Simulation summary

[HSE] baddeleyite-type hafnium oxide, W–H complex (W_Hf–H_i), charge +1, spin 1, about C1 symmetry, nucleus: Hf with 7 O at 2.03 to 2.27 Å, 3.45 Å from the atom with the most spin: net spin on the atom (in its Voronoi cell) = 0.003 electrons, net d spin on the atom (in its PAW sphere) = 0.002 electrons
[DD-PBE0 on HSE06 geometries] AlN (aluminum nitride), Sc–N complex (Sc_Al–N_i), charge +1, spin 1, about Cs symmetry, nucleus: Sc with 6 N at 2.02 to 2.55 Å, part of the defect, 2.14 Å from the atom with the most spin: net spin on the atom (in its Voronoi cell) = 0.058 electrons
[PBEsol on HSE06 geometries] monoclinic ZrO2 [P21/c], Nb on Zr's site next to interstitial H, charge -1, spin 1/2, about C1 symmetry, nucleus: Zr with 7 O at 2.07 to 2.27 Å, 3.53 Å from the atom with the most spin: net spin on the atom (in its Voronoi cell) = 0.012 electrons
[r²SCAN on HSE06 geometries] hexagonal lanthanum oxide [P-3m1], Si at the La position (Si_La), charge 0, spin 1/2, about Cs symmetry, nucleus: La with 7 O at 2.35 to 2.74 Å, 8.64 Å from the atom with the most spin (remark: this charge is never the stable one; probably depends on the cell's size): net spin on the atom (in its Voronoi cell) = 0.004 electrons
[r²SCAN on HSE06 geometries] Si (silicon), Au–Mn complex (Au_Si–Mn_i), charge -1, spin 5/2, about C3v symmetry, nucleus: Si with 4 Si at 2.36 to 2.44 Å and 1 Mn at 2.73 Å, 2.73 Å from the atom with the most spin, mean of 3 alike (remark: sensitive to the k-mesh): net spin on the atom (in its Voronoi cell) = 0.036 electrons
[PBEsol on HSE06 geometries] ordered Hf0.5Zr0.5O2 [Pc], Al–Ti complex (Al_Zr–Ti_Hf), polar orthorhombic phase, Hf and Zr in alternate (001) planes, charge 0, spin 1/2, about C1 symmetry, nucleus: Ti with 7 O at 1.89 to 2.60 Å, part of the defect, 3.21 Å from the atom with the most spin (remark: a lower, rearranged state exists): net spin on the atom (in its Voronoi cell) = -0.003 electrons
[r²SCAN on HSE06 geometries] 4H-silicon carbide [P6_3mc], vanadium at the Si position paired with the Si vacancy, 4H polytype, charge -2, spin 1/2, on the hexagonal site of Si and the quasi-cubic site of Si, about C1 symmetry, nucleus: C with 4 Si at 1.87 to 1.91 Å, 2.93 Å from the atom with the most spin (remark: the ground state is unsure): net spin on the atom (in its Voronoi cell) = 0.029 electrons
[DD-PBE0 on HSE06 geometries] HfSiO4 (hafnium silicate) [I4_1/amd], Y–H complex (Y_Hf–H_i), charge +1, spin 1/2, about C1 symmetry, nucleus: Si with 4 O at 1.60 to 1.68 Å, 1.68 Å from the atom with the most spin: net spin on the atom (in its Voronoi cell) = -0.009 electrons
[DD-PBE0 on HSE06 geometries] cubic Y2O3 [Ia-3], Ge on Y's site, charge 0, spin 1/2, on the Y site with 6 O at a mean 2.28 Å, about C3 symmetry, nucleus: Y with 6 O at 2.26 to 2.31 Å, 5.17 Å from the atom with the most spin, mean of 3 alike (remark: this charge is never the stable one): net spin on the atom (in its Voronoi cell) = 0.000 electrons
[HSE] zinc-blende GaP [F-43m], S on P's site next to a vacancy of Ga, charge -1, spin 1/2, about Cs symmetry, nucleus: Ga with 4 P at 2.33 to 2.38 Å, 2.33 Å from the atom with the most spin, mean of 2 alike: net spin on the atom (in its Voronoi cell) = 0.005 electrons, net s spin on the atom (in its PAW sphere) = -0.003 electrons, net p spin on the atom (in its PAW sphere) = -0.001 electrons, net d spin on the atom (in its PAW sphere) = 0.005 electrons
[PBEsol on HSE06 geometries] zinc-blende InP [F-43m], P on In's site next to Si on In's site, charge +2, spin 1/2, about Cs symmetry, nucleus: In with 4 P at 2.55 to 2.62 Å, 6.15 Å from the atom with the most spin: net spin on the atom (in its Voronoi cell) = 0.020 electrons
[DD-PBE0 on HSE06 geometries] cubic diamond (carbon), substitutional Nb atom (Nb_C), charge 0, spin 1/2, about D2d symmetry, nucleus: Nb with 12 C at 1.89 to 2.59 Å, part of the defect and with the most spin: net spin on the atom (in its Voronoi cell) = 0.663 electrons